At the r²SCAN level, hexagonal TiPtIn in P-62m shows an electrons per atom (filled shells, Ti 3d) of 2.8, a band centre from the Fermi level (filled shells, Ti 3d) of -1.92 eV, an electrons per atom (filled shells, Pt 5d) of 8.9, a band centre from the Fermi level (filled shells, Pt 5d) of -3.85 eV, an electrons per atom (filled shells, In 5s) of 1.1 and a band centre from the Fermi level (filled shells, In 5s) of -6.65 eV. At the r²SCAN level, tetragonal CoNi15 in P4/mmm shows an electrons per atom (filled shells, Co 3d) of 7.7, a band centre from the Fermi level (filled shells, Co 3d) of -2.86 eV, an electrons per atom (filled shells, Ni 3d) of 8.8 and a band centre from the Fermi level (filled shells, Ni 3d) of -2.42 eV. At the r2SCAN+rVV10 level, monoclinic CdZn2Cl6 in C2/c shows an electrons per atom (filled shells, Cd 4d) of 10, a band centre from the valence band top (filled shells, Cd 4d) of -6.61 eV, an electrons per atom (filled shells, Zn 3d) of 10, a band centre from the valence band top (filled shells, Zn 3d) of -4.91 eV, an electrons per atom (filled shells, Cl 3p) of 5.6 and a band centre from the valence band top (filled shells, Cl 3p) of -1.51 eV. At the r2SCAN+rVV10 level, triclinic Re3Te4Cl in P-1 shows an electrons per atom (filled shells, Cl 3p) of 5.5 and a band centre from the valence band top (filled shells, Cl 3p) of -3.24 eV.